Computed values

Within r2SCAN+rVV10, SnH2I2 in C2/m is found to have an E_f of -0.25 eV per atom.

Within DFT-r2SCAN, Y3Zn4Ga4 in Immm, orthorhombic is found to have an E_f of -0.61 eV per atom.

Within r2SCAN+rVV10, C7H8Br2Pd in Pnma, orthorhombic is found to have an E_f of -0.03 eV per atom.

Cs2CdH4 in Pnma, orthorhombic was studied in DFT-r2SCAN, where its E_f equals -0.26 eV per atom.

Within DFT-r2SCAN, Cu4AgZn5 in P4/mmm, tetragonal is found to have an E_f of -0.09 eV per atom.

Cs4PCl in R-3m, rhombohedral was studied in r2SCAN+rVV10, where its E_f equals -0.95 eV per atom.

Ba2NdPaAs4 in P2/m, monoclinic was studied in r2SCAN+rVV10, where its E_f equals -1.48 eV per atom.

Within DFT-r2SCAN, TmAc3P2N6 in P-3m1, trigonal is found to have an E_f of -1.47 eV per atom.

Within DFT-r2SCAN, Sr3H5At in Cmcm is found to have an E_f of -0.83 eV per atom.

Within DFT-r2SCAN, Ca4MgPd3 in I4/mcm, tetragonal is found to have an E_f of -0.58 eV per atom.

Within DFT-r2SCAN, Ho5Ni2Bi in I4/mcm is found to have an E_f of -0.52 eV per atom.

Within DFT-r2SCAN, CaAl3 in P63/mmc, hexagonal is found to have an E_f of -0.26 eV per atom.